Simulation summary

According to r2SCAN+rVV10, SnMoO5 (C2/m) has a heat of formation of -1.95 eV atom⁻¹.
At the r²SCAN level, LaAlZrO5 (P2_1/c) shows a theoretical E_gap of 3.73 eV.
According to r2SCAN+rVV10, CsInO2(101) (I-42d) has a γ_surf of 0.87 J/m².
At the r2SCAN+rVV10 level, AgHg6AlTe8 (P-42m) shows a modulus of rigidity (G) of 14 GPa and a modulus of elasticity in tension of 38 GPa.
According to r2SCAN+rVV10, CrOsO4 (I41md) has a modulus of rigidity (G) of 108 GPa and a modulus of elasticity in tension of 285 GPa.
According to r2SCAN+rVV10, TiIr2O7 (C2/c) has a mass per unit volume of 8.64 g cm⁻³, a decomposition energy (negative if stable) of 66 meV atom⁻¹, a cohesive energy per atom of 5.55 eV atom⁻¹ and a N(EF) of 0.21 per eV per atom.
According to r2SCAN+U, Cu2Co3O5 (C2/m) has a modulus of rigidity (G) of 63 GPa and a modulus of elasticity in tension of 168 GPa.
At the HSE level, Ru2TaIn (Fm-3m) shows a HSE06 bulk modulus of 250 GPa, a shear modulus calculated with the HSE06 hybrid functional of 139 GPa and an E (HSE06) of 352 GPa.
At the r2SCAN+U level, BiFe2AsO6 (Cmc2_1) shows a mass per unit volume of 6.07 g cm⁻³ and a decomposition energy (negative if stable) of 82 meV atom⁻¹.
At the r²SCAN level, Li3Y3SnF16 (P-4) shows a net spin moment of 0.00 μB per atom.
According to r²SCAN, AlOF (Pmn21) has a volume per atom of 9.3 Å3/atom.
At the r²SCAN level, Li2Co(11-23) (R-3m) shows a γ_surf of 0.38 J/m².
According to r2SCAN+U, KFe3O5 (R3) has a largest site-resolved magnetic moment of 3.70 μB, a μ0M of 0.00 T and an energy by which FM order is favored over the best competing order of -262.4 meV per magnetic atom.
According to r²SCAN, SrCr3Ga5 (P-3m1) has a net spin moment of 0.00 μB per atom.
At the r²SCAN level, YFeRhSi2 (P4/nmm) shows a mass per unit volume of 6.34 g cm⁻³, a decomposition energy (negative if stable) of 12 meV atom⁻¹, a cohesive energy per atom of 5.59 eV atom⁻¹ and a N(EF) of 0.29 per eV per atom.
According to r2SCAN+rVV10, ZnIn2SnO6 (P-3m1) has a volume per atom of 11.9 Å3/atom.
At the r²SCAN level, BaMnTaN3 (P2_1/c) shows a heat of formation of -1.12 eV atom⁻¹.
At the r2SCAN+rVV10 level, Y2VTe5 (C2) shows a volume per atom of 31.3 Å3/atom.
According to r2SCAN+U+rVV10, BiCoGaO6 (P321) has a volume per atom of 10.5 Å3/atom.
At the r²SCAN level, ZrMnGe(210) (Pnma) shows a γ_surf of 1.64 J/m².
According to HSE, CrTcO4 (I4_1md) has a theoretical Eg^dir of 0.72 eV.
According to r²SCAN, MnNb2MoN2 (P4mm) has a mass per unit volume of 8.53 g cm⁻³, a cohesive energy per atom of 6.02 eV atom⁻¹ and a N(EF) of 0.495 per eV per atom.
According to r2SCAN+rVV10, AgGa2As (Pm) has a volume per atom of 19.9 Å3/atom.
According to r2SCAN+rVV10, K2SnI6 (I4/m) has a modulus of rigidity (G) of 6 GPa and a modulus of elasticity in tension of 15 GPa.
At the r²SCAN level, SrLa2ZnO5 (C2/m) shows a volume per atom of 15.5 Å3/atom.
At the r²SCAN level, Ag2AlSn3Ge3 (P-3m1) shows a heat of formation of 0.04 eV atom⁻¹.
At the r²SCAN level, MgHfIrAl(111) (F-43m) (remark: may be polar) shows a γ_surf of 1.92 J/m².
According to r2SCAN+rVV10, Ga2SiTe5 (Pnnm) has a volume per atom of 32.3 Å3/atom.
According to r²SCAN, CuRuO3 (Imm2) has a volume per atom of 10.1 Å3/atom.
According to GGA-PBEsol, Hg2CdSe2 (R-3m) has a mass per unit volume of 8.84 g cm⁻³, a decomposition energy (negative if stable) of 79 meV atom⁻¹ and a N(EF) of 0.15 per eV per atom.
At the r²SCAN level, La3CuO4N (C2/m) shows a mass per unit volume of 6.78 g cm⁻³ and a cohesive energy per atom of 6.20 eV atom⁻¹.
At the HSE level, B2CO (Amm2) shows a theoretical Eg^dir of 5.22 eV.